First-principles data

Within r2SCAN meta-GGA, Zn incorporated on the Al sublattice neighboring Y incorporated on the Al sublattice in AlN (charge -1, atom: Zn with 4 N at 2.01 to 2.02 Å, part of the defect) is found to have a Bader charge of Zn (ground state) of 1.06 e.
Within LAK on r²SCAN geometries, an H on metal at interstitial H (charge -1) in amorphous In-Ga oxide (In:Ga = 3:1) (remark: such values missed their lab check, which had only other elements; a learned potential made the glass; some sites may ionize in a larger cell; some sites aren't minima in HSE06; some sites include a lasting rearrangement of the glass; most sites probably have a lower form) is found to have a size of the quadrupole coupling C_Q of ²H (mean over 34 sites) of 0.063 MHz, a size of the quadrupole coupling C_Q of ²H (lowest of 34 sites) of 0.023 MHz, a size of the quadrupole coupling C_Q of ²H (highest of 34 sites) of 0.114 MHz, a scatter (1σ) of the size of the quadrupole coupling C_Q of ²H (over 34 sites) of 0.019 MHz, a size of the quadrupole coupling C_Q of ²H (mean over the 21 sites where it's bonded to 2 In) of 0.061 MHz and a size of the quadrupole coupling C_Q of ²H (mean over the 7 sites where it's bonded to 1 In and 1 Ga) of 0.072 MHz.
an excess fluorine atom in a-Ta₄N (ensemble average over cells, no zero-point contribution) was studied in PBEsol on rescaled r²SCAN geometries (remark: not checked against measurements; a most stable site has a host atom moved to another place, and a lower one may have been missed; a learned potential made the glass), where its solution energy at the most stable site (per atom, from F2 gas) equals -2.98 eV.
Within rev-vdW-DF2, adsorbed CH₂CH₂OH on Ru(0001) bearing 1.3 preadsorbed 2,3-dimethylbutadiene (dmbd) molecules per nm² (1.59 nm² cell, dmbd: 2,3-dimethylbutadiene) is found to have a shortest bond from adsorbate C to surface Ru of 2.17 Å, a shortest bond from adsorbate O to surface Ru of 2.24 Å, a longest C-H bond length within the adsorbate of 1.11 Å, a C-C bond length within the adsorbate of 1.50 Å, a C-O bond length within the adsorbate of 1.46 Å and a O-H bond length within the adsorbate of 0.98 Å.